Simulation summary

Crystal, Symmetry, Case, Theory, Remark, Result
monoclinic Ti₅Mn₃Ge₄, C2/m, -, mBEEF, doubtful, net magnetization 0.42 μ_B/atom
BaLaGa2O6, Fm-3m, -, OFR2, -, DOS within ~0.2 eV of EF 0.953 states/eV per atom
tetragonal Ti₂ZnSn, P4/mmm, -, PBEsol+DMFT, -, maximum long-time d-shell magnetic moment in the paramagnetic phase 0.380 μB; largest instantaneous d-shell magnetic moment 1.728 μB; m*/m_band 1.392
orthorhombic RuPdZnGa, Pmmm, -, DFT-LDA, doubtful: it includes the strain energy of another functional's geometry, formation energy -0.42 eV atom⁻¹
CsCl-type PdAl, -, -, r²SCAN, -, atomic volume 14.2 A^3/atom
monoclinic ordered Mg₀.₂₅Zn₀.₂₅Cd₀.₅Se, Cm, -, PBEsol+D3(BJ), -, me* 0.10 m_0
monoclinic Ca₂FeCo₃Si₂P₂, C2, -, GGA-PBEsol, -, isotropic aggregate VP 7.080 km s⁻¹; aggregate shear-wave velocity VS 4.326 km s⁻¹; Debye temperature from elastic wave velocities 590.5 K
tetragonal ordered Sr₀.₂₅Ca₀.₇₅S, P4/mmm, -, GGA-PBEsol, -, directional harmonic mean hole mass ⟨1/mh*⟩⁻¹ 0.475 m_0; G_VRH 39.36 GPa; polycrystalline Young's modulus (Hill) 96.59 GPa; single-crystal elastic constant C11 108.3 GPa; single-crystal elastic constant C12 46.68 GPa
rhombohedral LiGeP, R3m, -, GGA-PBEsol, doubtful: the gap is so narrow that the bands may be inverted, me* 0.29 m_0
trigonal NiPtAs₂, P-3m1, -, HSE, -, atomic volume 15.6 A^3/atom
monoclinic ordered YHf₀.₇₅Zr₀.₂₅Bi, C2/m, -, HSE, -, calculated band gap Eg 0.00 eV
Cr2Ni, Fd-3m, on the lattice of Cr2Ir, HSE, -, calculated band gap Eg 0.00 eV
orthorhombic ordered In₀.₂₅Ga₀.₇₅P₀.₂₅Sb₀.₅As₀.₂₅, Pmm2, -2% uniaxial deformation along [001], SevenNet-l3i5 (machine-learned potential), without LO-TO splitting, maximum zone-center phonon frequency (no LO-TO splitting) 319 cm-1
cubic Ba₃GeO₅, P-43m, -, GGA-PBEsol, -, formation energy -2.56 eV atom⁻¹
tetragonal MgNi₂Al, P4/mmm, -, r²SCAN, -, atomic volume 12.7 A^3/atom
monoclinic TaVPd₁₀, C2/m, -, GGA-PBEsol, -, DOS within ~0.4 eV of EF 0.785 states/eV per atom; near-EF spin polarization 17.95 %; G_VRH 85.00 GPa; polycrystalline Young's modulus (Hill) 225.0 GPa; max. atomic spin moment ms 0.959 μB; VRH Poisson's ratio 0.324